Computed values

MS1 gives Ga₃Al₅N₇P (space group No. 156) a formation energy per atom of -1.0 eV/atom.
r2SCAN meta-GGA gives W₂MoCo₂Ni₇ (space group No. 12) (-1.5% isotropic strain within the (010) plane) a lattice parameter a of 8.687 Å, a cell parameter along the b axis of 5.054 Å, a unit-cell parameter c of 6.849 Å, a volumetric mass density of 12.09 g cm⁻³, a mean NN distance of 2.462 Å and a shortest bond length from W to its first coordination sphere of 2.435 Å.
AM05 predicts that CoNi₂Al₈ (space group No. 2) (same cell size and shape as CoNi₂Sn₈) has a DOS within ~0.4 eV of E_F of 0.623 states/eV per atom.
r2SCAN meta-GGA predicts that Pd₂Pt₆In (space group No. 44) (+2.25% isotropic strain within the (100) plane) has a longest In–X distance (X = first-shell neighbor) of 2.907 Å and a strain along the (100) plane normal of -3.288 %.
MN12-SX predicts that TaMoC₂ (space group No. 187) (shear strain of +6.75% between the [0001] and [11-20] directions) has a DOS within ~0.2 eV of E_F of 0.354 states/eV per atom and an avg. Fermi velocity v_F of 5.116 10⁵ m/s.
DFT (PBEsol) predicts that VCrP (space group No. 162) (remark: without LO-TO splitting) has a top zone-centre optical mode of 491 1/cm.
In experiments on unstrained InSe (rhombohedral, R3m), the smallest direct gap is 1.35 eV. evGW0@r2SCAN predicts that gamma-indium monoselenide (space group No. 160) (+1.2% isotropic strain within the (10-10) plane) has a computed E_g^dir of 1.454 eV.
optPBE-vdW predicts that NiCu₆Zn (space group No. 123) has an atomic volume of 12 Å³/atom.